| Compound | Case | Theory | Pb²⁺ ¹S₀ → ³P₁ (A band) absorption energy [eV] | Emission energy Eem of Pb²⁺ [eV] |
|---|---|---|---|---|
| brownmillerite-type C2A | ion: Pb2+ | r2SCAN with spin-orbit coupling, ΔSCF scaled to measurement | 4.58 | 3.25 |